Simulation summary

| crystal | space group | method | remark | energy of formation [eV/atom] |
|---|---|---|---|---|
| Ti5Al2C2N | R-3m, no. 166 | r2SCAN | - | -1.07 |
| Zr2Co2Ag | Immm, no. 71 | PET-OMat-S (machine-learned potential) | - | -0.20 |
| Sn4P5N3 | R3, no. 146 | r2SCAN | - | 0.17 |
| Si4CSn3 | Pmm2, no. 25 | PBEsol | - | 0.36 |
| Ca2MgNi4Ga3 | P-4m2, no. 115 | r2SCAN | - | -0.37 |
| Ti2WMoS8 | Pmm2, no. 25 | SCAN | doubtful: it includes the strain energy of another functional's geometry | -1.11 |
| Ti4MoWNi2 | P4/mmm | HSE06 | - | -0.20 |
| IrRhZnGa | F-43m, no. 216 | LDA | - | -0.49 |
| AlB3N3P | Amm2, no. 38 | r2SCAN | - | -0.44 |
| cesium hexafluoroiodate(V) | R-3, no. 148 | r2SCAN | - | -2.11 |
| BaSbH | P1 | SevenNet-0 (machine-learned potential) | - | -0.60 |
| C4H6O2Te2 | P-1, no. 2 | r²SCAN+D4 | - | -0.32 |